Formula & Space group & System & Method & γ$_{surf}$ [J/m^2] \\
\hline
Ti5NbC3 & C2/m & (11-1) surface & r²SCAN+rVV10 & 3.09 \\
Cu$_2$GaHf (11$\bar{2}$3) & P6$_3$/mmc, hexagonal & - & GGA-PBEsol & 2.07 \\
B$_2$Fe$_5$ (1 3 1) & Cmmm, orthorhombic & - & r²SCAN+rVV10 & 3.01 \\
Fe$_2$O$_{10}$P$_3$ (0 1 0) & P2$_1$/m, monoclinic & - & r²SCAN+U & 0.75 \\
Bi$_2$La$_3$Se (10$\bar{1}$3) & P$\bar{3}$m1, trigonal & - & GGA-PBEsol & 0.66 \\
eta-OPd$_2$Zr$_4$ (2 1 1) & - & - & GGA-PBEsol & 1.93 \\
AlCaO$_4$Y (1 0 1) & I4mm, tetragonal & - & r2SCAN meta-GGA & 1.53 \\
cuprostibite (Cu$_2$Sb) & - & (0 0 1) slab & r²SCAN+rVV10 & 0.71 \\
N$_2$SiTa$_3$ (20$\bar{2}$1) & P6$_3$/mmc, hexagonal & - & r2SCAN meta-GGA & 1.47 \\
Al$_2$OTi$_3$ (5 2 0) & P4$_1$32, cubic & - & r2SCAN meta-GGA & 2.13 \\
AsSbTe$_3$ (4 0 $\bar{1}$) & C2/m, monoclinic & - & r²SCAN+rVV10 & 0.28 \\
antiperovskite CuMn$_3$N (3 1 0) & - & - & r2SCAN meta-GGA & 1.74 \\